Simulation summary

When a V_O–H complex near the a-Al2O3/bixbyite In2O3(001) interface (5.2 Å into the a-Al2O3 from interface 1) is calculated with HSE06 hybrid DFT (remark: one site in one model; the defect moves or rebonds away from this site; the passivant doesn't stay bonded at the defect; includes a wider rearrangement of the stack; not checked against measurements), the binding energy (positive if bound) relative to interstitial H 4.9 Å into the amorphous Al2O3 (Fermi level at the CBM of bixbyite In2O3) is 3.01 eV.